- β-Si<sub>3</sub>N<sub>4</sub>, P<sub>Si</sub>-P<sub>Si</sub>, net spin 0 μB at charge 0 and 1 μB at charge -1: HSE06 + one-dimensional multiphonon theory (remark: it has rearranged away from the named sites; one charge is never the lowest (negative U); from an extrapolated curve; such values missed their lab check badly, and real capture can be far faster) direct multiphonon capture cross-section at 300 K (electron capture at charge 0) 1.7e-16 cm², direct multiphonon capture cross-section at 150 K (electron capture at charge 0) 1.5e-16 cm², direct multiphonon capture cross-section at 450 K (electron capture at charge 0) 2.4e-16 cm², direct multiphonon capture coefficient at 300 K (electron capture at charge 0) 2.4e-09 cm³/s, activation energy of the capture cross-section near 300 K (electron capture at charge 0) 0.02 eV
- baddeleyite (ZrO<sub>2</sub>), La<sub>Zr</sub> defect, net spin 1 μB at charge 0 and 0 μB at charge -1: HISS + one-dimensional multiphonon theory with HSE06 coupling (remark: the same atoms are lower as another defect; the host also self-traps holes; near or past the s-wave limit, so it only shows fast capture; such values missed their lab check badly, and real capture can be far faster) direct multiphonon capture cross-section at 300 K (hole capture at charge -1) 1.1e-13 cm²
- wurtzite GaN [P6<sub>3</sub>mc, #186], F<sub>i</sub>-P<sub>N</sub>, net spin 0 μB at charge +3 and 1 μB at charge +2, in a metastable form at charge +3: HSE06 + one-dimensional multiphonon theory (remark: it has rearranged away from the named sites; one charge is never the lowest (negative U); the repulsion is overstated; such values missed their lab check badly, and real capture can be far faster) direct multiphonon capture cross-section at 300 K (hole capture at charge +2) 2.5e-20 cm², direct multiphonon capture cross-section at 150 K (hole capture at charge +2) 5.2e-22 cm², direct multiphonon capture cross-section at 450 K (hole capture at charge +2) 1.5e-19 cm², direct multiphonon capture coefficient at 300 K (hole capture at charge +2) 2.6e-13 cm³/s, activation energy of the capture cross-section near 300 K (hole capture at charge +2) 0.13 eV
- monoclinic HfO2 [P21/c], Lu on Hf's site next to a vacancy of O, on the O site with 3 Hf neighbours at a mean 2.08 Å, net spin 0 μB at charge -1 and 1 μB at charge -2: DD-r2SCAN + one-dimensional multiphonon theory with HSE06 coupling (remark: the pair isn't bound at some charges; from an extrapolated curve; such values missed their lab check badly, and real capture can be far faster) direct multiphonon capture cross-section at 300 K (electron capture at charge -1) 6.8e-17 cm²